Calculated properties

monoclinic Ga₄P₃As [Pm, monoclinic] by PET-MAD-S 1.6+D3(BJ) (machine-learned potential) => ΘD (elastic) 393.4 K
trigonal indium aluminum arsenide InAl₂As₃ [P3m1, trigonal] by PBEsol => ΘD (elastic) 317.6 K
monoclinic CoCdSb₂S₂ [Pm, monoclinic] by LDA => ΘD (elastic) 285.1 K
rhombohedral Sr₂CaGa₃Sn₃H₃ [R3, rhombohedral] by PBEsol => ΘD (elastic) 302.7 K